First-principles data

Formula  Space group  Case  Method  Remark  Result
PtTiNb$_{2}$S$_{8}$  P3m1, No. 156  neutral sulfur self-interstitial, 36-atom cell  rVV10  -  N(E) within ~0.4 eV of E$_{F}$ 0.411 states/eV per atom
Co5Ag3  P3m1  -  r2SCAN+SOC  -  N(E) within ~0.4 eV of E$_{F}$ 0.727 states/eV per atom; largest local magnetic moment (spin contribution) 2.035 μB; largest absolute orbital contribution to an atom's magnetic moment 0.105 μB
PdTe$_{2}$  P-3m1, No. 164  iridium atom occupying a palladium lattice site, 1 in 9  M11-L  -  N(E) within ~0.4 eV of E$_{F}$ 0.403 states/eV per atom
Ta$_{8}$Nb$_{5}$  P-1, No. 2  neutral tantalum on the niobium site (site 3 of 3), 26-atom cell  HSE06 hybrid DFT  -  N(E) within ~0.4 eV of E$_{F}$ 1.076 states/eV per atom
La2RhIn8  P4/mmm  Ag substituting for In (site 2 of 3), 6.25% Ag  r2SCAN meta-GGA  doubtful: the average over energy may be far from the value at the Fermi level itself, and can even change the other way  N(E) within ~0.4 eV of E$_{F}$ 0.409 states/eV per atom
LaTiPO  P4/nmm  Y substituting for La, 1 in 8  DFT (PBEsol)  -  N(E) within ~0.4 eV of E$_{F}$ 0.498 states/eV per atom
Co3NiAs3S5  R3  Zn substituting for Co, 1 in 6  r2SCAN+rVV10  -  N(E) within ~0.4 eV of E$_{F}$ 0.430 states/eV per atom
ZrV2B2  I4/mmm  Nb substituting for V, 1 in 10  r2SCAN meta-GGA  -  N(E) within ~0.4 eV of E$_{F}$ 0.487 states/eV per atom
SrCo$_{3}$Ge$_{2}$  P6/mmm, No. 191  -  r2SCAN+SOC  -  N(E) within ~0.4 eV of E$_{F}$ 0.751 states/eV per atom
RuCuO$_{4}$  Pnc2, No. 30  neutral oxygen vacancy (next to 2 Cu and 1 Ru), 24-atom cell  AM05  -  N(E) within ~0.4 eV of E$_{F}$ 0.624 states/eV per atom
Y$_{5}$Sn$_{3}$  P6$_{3}$/mcm, No. 193  arsenic atom occupying a tin lattice site, 1 in 12  HSE12s  -  N(E) within ~0.4 eV of E$_{F}$ 0.513 states/eV per atom
Ca3Cu2Ni2As4  P-3m1  neutral Cu vacancy, 33-atom cell  OFR2  -  N(E) within ~0.4 eV of E$_{F}$ 0.430 states/eV per atom
Ca$_{2}$PtAuN  P4/mmm, No. 123  neutral platinum vacancy, 30-atom cell  DFT (PBEsol)  -  N(E) within ~0.4 eV of E$_{F}$ 0.462 states/eV per atom
PtSeTe  C2/m, No. 12  -  r2SCAN meta-GGA  -  N(E) within ~0.4 eV of E$_{F}$ 0.332 states/eV per atom
Ni$_{2}$B  I4/mcm, No. 140  aluminum atom occupying a boron lattice site, 6.25% Al  optB88-vdW  -  N(E) within ~0.4 eV of E$_{F}$ 0.662 states/eV per atom
YScRuAg  P4mm  neutral B interstitial, 32-atom cell  r2SCAN meta-GGA  -  N(E) within ~0.4 eV of E$_{F}$ 0.553 states/eV per atom
Rh5Co8Ni3  P3m1  Fe substituting for Co (site 4 of 8), 12.5% Fe  HISS  doubtful: the cell isn't fully relaxed  N(E) within ~0.4 eV of E$_{F}$ 0.320 states/eV per atom; degree of spin polarisation around E$_{F}$ -28.42 %; net spin magnetization integrated over the cell 27.19 μB; largest local magnetic moment (spin contribution) 3.511 μB
TiSb4  Cmmm  -  rMS-RPBEl  -  N(E) within ~0.4 eV of E$_{F}$ 0.717 states/eV per atom
WMoRhAl5  P4/mmm  cadmium at the aluminum position (next to 6 Al, 2 Mo, 2 Rh and 2 W), site fraction 1/20  r2SCAN-L  -  N(E) within ~0.4 eV of E$_{F}$ 0.660 states/eV per atom
HfNi2Si2  I4/mmm  Mn substituting for Si, 1 in 10  r2SCAN+rVV10  -  N(E) within ~0.4 eV of E$_{F}$ 0.575 states/eV per atom; degree of spin polarisation around E$_{F}$ -0.54 %; net spin magnetization integrated over the cell 3.876 μB; largest local magnetic moment (spin contribution) 3.270 μB
Ca3Au4Sn  R-3m  Ga substituting for Sn, 1 in 4  optB88-vdW  -  N(E) within ~0.4 eV of E$_{F}$ 0.404 states/eV per atom
Nb$_{3}$WAl$_{2}$C$_{2}$  P3m1, No. 156  -  mBEEF  -  N(E) within ~0.4 eV of E$_{F}$ 0.366 states/eV per atom
Hf3Ti2Se9Te  P3m1  -  optB88-vdW  -  N(E) within ~0.4 eV of E$_{F}$ 0.252 states/eV per atom
Hf$_{4}$CN$_{2}$  I-4m2, No. 119  -  revTPSS  -  N(E) within ~0.4 eV of E$_{F}$ 0.481 states/eV per atom